Computed values

Crystal, Symmetry, Case, Theory, Remark, Result
hexagonal GaN (gallium nitride), P6₃mc, "substitutional O on the N site at a mixed-type threading dislocation with b = a + c, Burgers vector 1/3⟨11-23⟩, line along [0001], glide plane (1-100), lowest core structure found, one defect per 10.4 Å of line", HSE06 on r²SCAN geometries, the same calculation in r2SCAN missed its lab check in Si; may not be converged with the cell's size; the clean core glided as it trapped holes, "Eb to the dislocation (Eb > 0 attractive), EF − E_VBM = 1 eV 1.36 eV; Eb to the dislocation (Eb > 0 attractive), EF − E_VBM = 2.79 eV 2.22 eV"
cubic Si, Fd3̄m, "titanium interstitial at the extrinsic Frank partial, Burgers vector 1/3⟨111⟩, line along ⟨110⟩, fault plane (111), core structure: 5/7 ring, with every atom fourfold, one defect per 15.4 Å of line", dielectric-dependent r²SCAN hybrid on r²SCAN geometries, the same calculation in r2SCAN missed its lab check, "segregation energy to the dislocation for charge state +1, sign chosen so that positive means attraction 0.57 eV"
cubic GaAs (gallium arsenide), F4̄3m, "Zn_Ga at the Ga core of the 90° Shockley partial dislocation, Burgers vector 1/6⟨112⟩, line along ⟨110⟩, glide plane (111), core structure: glide set, with the double-period reconstruction, one defect per 16.0 Å of line", HSE06 on r²SCAN geometries, "the same calculation in r2SCAN missed its lab check in Si; includes the potential of a charged line, which depends on the cell", "defect–dislocation interaction energy at EF = Eg/2 above the VBM, attraction counted as positive, charge +1 at the core and -1 in bulk 0.26 eV; segregation energy to the dislocation for charge state -1, sign chosen so that positive means attraction -0.03 eV"
Cu, Fm-3m, "Ar on Cu's site at the 1/2⟨110⟩ 60° dislocation, Burgers vector 1/2⟨110⟩, line along ⟨110⟩, glide plane (111), one defect per 7.6 Å of line", PBEsol, the same calculation in r2SCAN missed its lab check, "defect–dislocation binding energy, positive for attraction 0.76 eV"
cubic Rh, Fm3̄m, "Rh-site In impurity at the edge dislocation (b = 1/2⟨110⟩), Burgers vector 1/2⟨110⟩, line along ⟨112⟩, glide plane (111), one defect per 9.3 Å of line", PBEsol, the same calculation in r2SCAN missed its lab check in other metals, "defect–dislocation binding energy, positive for attraction 0.72 eV"
hexagonal Ru, P6₃/mmc, "Nb substituting for Ru at the basal ⟨a⟩ edge dislocation, Burgers vector 1/3⟨11-20⟩, line along ⟨1-100⟩, glide plane (0001), one defect per 9.3 Å of line", PBEsol, the same calculation in r2SCAN missed its lab check in other metals, "defect–dislocation binding energy, positive for attraction 1.19 eV"
hexagonal SiC, P6₃mc, "Cu_Si at the C-core 90° Shockley partial in the basal plane, 4H polytype, Burgers vector 1/3⟨1-100⟩, line along ⟨11-20⟩, glide plane (0001), core structure: glide set, with the double-period reconstruction, one defect per 12.3 Å of line", r2SCAN, this method missed its lab check in Si, "segregation energy to the dislocation for charge state -1, sign chosen so that positive means attraction 1.62 eV; segregation energy to the dislocation for charge state 0, sign chosen so that positive means attraction 1.56 eV; segregation energy to the dislocation for charge state -2, sign chosen so that positive means attraction 1.19 eV"
W, Im-3m, "interstitial N at the 1/2⟨111⟩ edge dislocation, Burgers vector 1/2⟨111⟩, line along ⟨112⟩, glide plane (110), one defect per 7.7 Å of line", RPBE on PBEsol geometries, the same calculation in r2SCAN missed its lab check, "defect–dislocation binding energy, positive for attraction 2.10 eV"
cubic Mo, Im3̄m, "Sn_Mo at the 71° mixed 1/2⟨111⟩ dislocation, Burgers vector 1/2⟨111⟩, line along ⟨111⟩, glide plane (110), one defect per 8.1 Å of line", PBEsol, the same calculation in r2SCAN missed its lab check in other metals, "defect–dislocation binding energy, positive for attraction 0.89 eV"
Ge, Fd-3m, "As on Ge's site at the 30° Shockley partial, Burgers vector 1/6⟨112⟩, line along ⟨110⟩, glide plane (111), core structure: glide set, with its core atoms paired along the line, one defect per 16.1 Å of line", r2SCAN, this method missed its lab check in Si, "Eb to the dislocation (Eb > 0 attractive), EF − E_VBM = 0.09 eV 0.17 eV; Eb to the dislocation (Eb > 0 attractive), EF − E_VBM = 0.23 eV 0.17 eV"